Computed values

Al2AsN in Cm, no. 8 by r2SCAN meta-GGA => ρ_calc 3.845 g/cm^3, average nearest-neighbor distance ⟨dNN⟩ 2.043 Å, lattice parameter a 6.189 Å, b lattice parameter 10.54 Å, cell parameter along the c axis 5.675 Å, angle between the a and c axes of the conventional cell 90.17 °
YScNb2O8 in I-4 by r2SCAN meta-GGA => ρ_calc 5.312 g/cm^3, average nearest-neighbor distance ⟨dNN⟩ 1.942 Å, lattice parameter a 5.106 Å, cell parameter along the c axis 10.74 Å, average bond length from Y to its 8 closest atoms 2.329 Å, average bond length from Sc to its 8 closest atoms 2.258 Å
CrIr2Ru3 in Amm2 by r2SCAN meta-GGA => ρ_calc 15.22 g/cm^3, average nearest-neighbor distance ⟨dNN⟩ 2.626 Å, lattice parameter a 4.261 Å, b lattice parameter 2.707 Å, cell parameter along the c axis 14.00 Å, average bond length from Ru to its 12 closest atoms 2.676 Å
Pd8CdAu7Bi2 in Cm by DFT (PBEsol) => ρ_calc 15.16 g/cm^3, average nearest-neighbor distance ⟨dNN⟩ 2.828 Å, lattice parameter a 9.583 Å, b lattice parameter 8.687 Å, cell parameter along the c axis 7.992 Å, angle between the a and c axes of the conventional cell 114.7 °
Rb6Li2Ag4Bi3Sb in Cm by HSE06 hybrid DFT => ρ_calc 4.782 g/cm^3, average nearest-neighbor distance ⟨dNN⟩ 3.133 Å, lattice parameter a 14.08 Å, b lattice parameter 12.23 Å, cell parameter along the c axis 9.171 Å, angle between the a and c axes of the conventional cell 131.4 °
Al4Sc3LaO12 in Im-3m, no. 229 by r2SCAN meta-GGA => ρ_calc 4.876 g/cm^3, average nearest-neighbor distance ⟨dNN⟩ 1.975 Å, lattice parameter a 7.311 Å, average bond length from La to its 12 closest atoms 2.627 Å, average bond length from Sc to its 12 closest atoms 2.571 Å
TiV2SnO in Cmcm by r2SCAN meta-GGA => ρ_calc 6.657 g/cm^3, average nearest-neighbor distance ⟨dNN⟩ 2.183 Å, lattice parameter a 3.365 Å, b lattice parameter 10.56 Å, cell parameter along the c axis 7.989 Å, average bond length from Ti to its 2 closest atoms 2.025 Å
PtNi2I9 in P3, no. 143 by DFT (PBEsol) => ρ_calc 6.583 g/cm^3, average nearest-neighbor distance ⟨dNN⟩ 2.648 Å, lattice parameter a 6.685 Å, cell parameter along the c axis 9.481 Å, average bond length from Pt to its 6 closest atoms 2.697 Å, average bond length from Ni to its 6 closest atoms 2.660 Å
Ru4Ba4AsP3F4 in I4mm, no. 107 by r2SCAN meta-GGA => ρ_calc 6.285 g/cm^3, average nearest-neighbor distance ⟨dNN⟩ 2.477 Å, lattice parameter a 5.823 Å, cell parameter along the c axis 18.66 Å, average bond length from P to its 4 closest atoms 2.330 Å, average bond length from As to its 4 closest atoms 2.445 Å
HfPd5CoGe4 in Amm2, no. 38 by r2SCAN meta-GGA => ρ_calc 10.40 g/cm^3, average nearest-neighbor distance ⟨dNN⟩ 2.453 Å, lattice parameter a 3.716 Å, b lattice parameter 7.338 Å, cell parameter along the c axis 12.41 Å, average bond length from Co to its 11 closest atoms 2.721 Å
InAlSr6O2 in Fm-3m, no. 225 by r2SCAN meta-GGA => ρ_calc 4.156 g/cm^3, average nearest-neighbor distance ⟨dNN⟩ 2.810 Å, lattice parameter a 10.38 Å, average bond length from In to its 12 closest atoms 3.670 Å, average bond length from Al to its 12 closest atoms 3.670 Å
AlInO3 in Cmc2_1, no. 36 by r2SCAN+D3(BJ) => ρ_calc 5.215 g/cm^3, average nearest-neighbor distance ⟨dNN⟩ 1.842 Å, lattice parameter a 3.209 Å, cell parameter along the c axis 5.090 Å, average bond length from Al to its 4 closest atoms 1.787 Å
Co4Ge6SnSi in Cm, no. 8 by r2SCAN meta-GGA => ρ_calc 7.816 g/cm^3, average nearest-neighbor distance ⟨dNN⟩ 2.430 Å, lattice parameter a 5.657 Å, b lattice parameter 10.87 Å, cell parameter along the c axis 5.655 Å, angle between the a and c axes of the conventional cell 91.45 °
Mg4Se3O in Pm-3m, no. 221 by HSE06 hybrid DFT => ρ_calc 4.043 g/cm^3, average nearest-neighbor distance ⟨dNN⟩ 2.620 Å, lattice parameter a 5.239 Å, average bond length from O to its 6 closest atoms 2.620 Å, average bond length from Se to its 6 closest atoms 2.620 Å
In4AsPSb2 in I-4, no. 82 by r2SCAN meta-GGA => ρ_calc 5.434 g/cm^3, average nearest-neighbor distance ⟨dNN⟩ 2.652 Å, lattice parameter a 6.286 Å, cell parameter along the c axis 12.51 Å, average bond length from P to its 4 closest atoms 2.582 Å, average bond length from As to its 4 closest atoms 2.656 Å
Bi2In2S2SeTe3 in Imm2, no. 44 by r2SCAN meta-GGA => ρ_calc 6.671 g/cm^3, average nearest-neighbor distance ⟨dNN⟩ 2.904 Å, lattice parameter a 4.308 Å, b lattice parameter 5.876 Å, cell parameter along the c axis 23.08 Å, average bond length from In to its 6 closest atoms 3.009 Å